r2SCAN+D3(BJ) run on Ti2Se3 (010) surface (#11), thickness t = 5.3 Å finished: surface energy = 1.0 J/m2
HSE06 run on B2PAs (110) surface (#122), thickness t = 9.8 Å finished: surface energy = 1.9 J/m2
vdW-DF2 run on LaRuPdSi2 (100) surface (#119), thickness t = 6.2 Å (remark: doubtful: it includes the strain energy of another functional's geometry) finished: surface energy = 1.3 J/m2
HSE06 run on Ir2Sn3 (010) surface (#15), thickness t = 9.0 Å (remark: doubtful: it includes the strain energy of another functional's geometry) finished: surface energy = 1.1 J/m2
PET-OMat-S (machine-learned potential) run on CoAgCu2 (11-20) surface (#160), thickness t = 6.5 Å finished: surface energy = 1.3 J/m2
r2SCAN run on V2AgO6 (100) surface (#2), thickness t = 6.9 Å (remark: doubtful: it includes the strain energy of another functional's geometry) finished: surface energy = 0.4 J/m2
PBEsol run on ordered W0.5Mo0.5C (100) surface (#44), thickness t = 7.2 Å finished: surface energy = 3.9 J/m2
r2SCAN run on CaNiSi2 (P63/mmc), (11-20) surface, 7.7 Å film finished: surface energy = 1.2 J/m2